First-principles data

compound	space group	system	functional	remark	result
scandium trialuminide	Pm-3m, cubic	L12 phase, under P = 4 GPa, tensile loading along [111], remaining stress components relaxed, stress and strain referred to the hydrostatically compressed state	DFT-r2SCAN	past the first instability in r2SCAN	distance between the Al-Al neighbours that the load stretches most (at 17.5% tensile strain) 3.177 Å; distance between the Al-Al neighbours that the load stretches most (at 20% tensile strain) 3.226 Å; distance between the Al-Al neighbours that the load stretches most (at 22.5% tensile strain) 3.276 Å; distance between the Al-Al neighbours that the load stretches most (at 25% tensile strain) 3.326 Å; distance between the Al-Al neighbours that the load stretches most (at 27.5% tensile strain) 3.376 Å; distance between the Al-Al neighbours that the load stretches most (at 30% tensile strain) 3.427 Å
Pd2Al3	P-3m1, trigonal	Ni2Al3-type (D5₁₃), relaxed shear on (11-20) along [0001]	DFT-r2SCAN	the indices depend on the axes' setting, which may be turned 180° about c from the usual one	distance between the Al-Al neighbours that the load stretches most (at 0% shear strain) 2.860 Å; distance between the Al-Al neighbours that the load stretches most (at 1.4% shear strain) 2.884 Å; distance between the Al-Al neighbours that the load stretches most (at 3.5% shear strain) 2.921 Å; distance between the Al-Al neighbours that the load stretches most (at 7% shear strain) 2.991 Å; distance between the Al-Al neighbours that the load stretches most (at 10.5% shear strain) 3.072 Å; distance between the Al-Al neighbours that the load stretches most (at 14% shear strain) 3.167 Å